## SrAlGeO3(BO3) [R-3]
HSE06 hybrid DFT results
calculated smallest direct gap: 5.72 eV